DFT results

Within DFT (r2SCAN), the (10-1) surface of MgZn3O4 in Cm is found to have a surface energy σ of 1.22 J/m².

Within DFT (r2SCAN), a (0001)-oriented surface of zirconium iron silicide Zr₂Fe₃Si in P6₃/mmc, no. 194 is found to have a surface energy σ of 2.48 J/m².

Within DFT (r2SCAN), the (130) surface of CuAuS in Cmcm is found to have a surface energy σ of 0.37 J/m².

Within r2SCAN+rVV10, the cubic antiperovskite Ca₃SbN (100) surface (remark: may be polar) is found to have a surface energy σ of 1.16 J/m².

Within r2SCAN+rVV10, a (001)-oriented surface of strontium tungsten nitride SrWN₃ in P1, no. 1 is found to have a surface energy σ of 1.03 J/m².

the full-Heusler Co₂MnGa (100) surface was studied in DFT (r2SCAN), where its surface energy σ equals 2.04 J/m².

Within DFT (r2SCAN), a (112̄6)-oriented surface of sodium lead fluoride NaPbF₃ in R3c, no. 161 is found to have a surface energy σ of 0.40 J/m².

A (112̄0)-oriented surface of sodium barium oxide NaBa₃O in P6₃/mmc, no. 194 was studied in DFT (r2SCAN), where its surface energy σ equals 0.25 J/m².

A (201)-oriented surface of barium copper telluride BaCu₂Te₂ in Pnma, no. 62 was studied in DFT (r2SCAN), where its surface energy σ equals 0.42 J/m².

Within r2SCAN+rVV10, the CaY₂Ge₄O₁₂ (041) surface in Cmme, no. 67 is found to have a surface energy σ of 1.41 J/m².

the intermetallic Hf₉Mo₄Co (101̄0) surface in P6₃/mmc, no. 194 (ISPIN = 1) was studied in DFT (r2SCAN), where its surface energy σ equals 2.28 J/m².

The (013) surface of TiRhAs in Pnma was studied in DFT (r2SCAN), where its surface energy σ equals 1.72 J/m².